First-principles data

Compound, Space group, Theory, Mass per unit volume [g/cm3], E_compound − E_competing phases [meV atom⁻¹], Cohesive energy [eV/atom]
TiPbAg₃LiO₆, C2, DFT-r2SCAN, 6.98, 32, 4.32